[DFT (r2SCAN)] CaIn in Pm3̄m, No. 221: root mean square Fermi speed = 1.02 ×10⁶ m/s, coupling weighted logarithmic mean phonon energy = 6.3 meV, coupling weighted root mean square phonon energy = 9.9 meV, lambda times mean square phonon energy = 55 meV², phonon energy below which half of lambda lies = 5.5 meV, highest phonon energy = 24 meV
[PBEsol + spin-orbit coupling] Hf₂ZrN₂ in R3̄m, No. 166: root mean square Fermi speed = 0.39 ×10⁶ m/s, coupling weighted logarithmic mean phonon energy = 25 meV, coupling weighted root mean square phonon energy = 38 meV, lambda times mean square phonon energy = 490 meV², phonon energy below which half of lambda lies = 20 meV, highest phonon energy = 65 meV